We ran r²SCAN+D4 on Al3BN4 [P-43m] and found that its εs is 10.
We ran PBEsol on vacancy-ordered double perovskite Rb2SnCl6 (uniaxially strained by +2% along [001], zero transverse strain) and found that its εs is 8.
We ran PBEsol on Mg3ZnSe4 [P-43m] and found that its εs is 8.
When BeZn2CdSeTe3 [Pm] (under 4 GPa) is calculated with r2SCAN, the εs is 9.
When Ga2AsPS6Se2 [P1] is calculated with PBEsol, the εs is 10.
We ran PBEsol on SrHgAsH [P3m1] (remark: doubtful) and found that its εs is 26.
When Li3NbS3Te [R3m] (biaxially strained by -2% in the (0001) plane) is calculated with r2SCAN, the εs is 4.
When NaIrTe2 [R3m] is calculated with PBEsol (remark: doubtful), the εs is 21.
We ran PBEsol on SrCaTe6 [P-4] (remark: doubtful) and found that its εs is 53.
When MgLa2SiO6 [R-3] is calculated with PBEsol, the εs is 25.
We ran PBEsol on Al5P2As3 [I-4m2] (+2% biaxial strain parallel to (110), zero out-of-plane strain) and found that its εs is 11.
When antifluorite Li2O is calculated with LDA, the εs is 7. Experiment gives it a static permittivity of 6 (at 7-15 GHz, before irradiation, microwave cavity perturbation).
We ran PBEsol on CdZn4STe4 [I-4] (on the lattice of MgZn4STe4) (remark: doubtful) and found that its εs is 12.
We ran PBEsol on NaLi2BiBr6 [R-3] and found that its εs is 10.
We ran PBEsol on Rb2CuAuO4 [Amm2] (remark: doubtful) and found that its εs is 7.
When Zn4SeS2Te [I-4] (biaxially strained by -2% in the (100) plane) is calculated with PBEsol, the εs is 10.
We ran PBEsol on CsLi2F3 [I4/mmm] and found that its εs is 12.
We ran r2SCAN on Na3Sc2AlSb3H3 [R3] (remark: doubtful) and found that its εs is 20.
When ilmenite-type ZnTiO3 [R-3] is calculated with r2SCAN, the εs is 24. When it is measured, the static permittivity is 19 (microwave dielectric resonator).
We ran PBEsol on SrHOI [P63mc] and found that its εs is 7.
When MgCd2PClI2 [Pm] (at the lattice parameters of MgCd2AsClI2) is calculated with PBEsol, the εs is 9.
When Ba2SrCaTe4 [I4/mmm] is calculated with r²SCAN+D3(BJ), the εs is 14.
When BaCaMgTe3 [Cmcm] (+3% biaxial strain parallel to (100), zero out-of-plane strain) is calculated with r2SCAN, the εs is 13.
We ran r2SCAN on CaGeF6 [Fm-3m] and found that its εs is 4.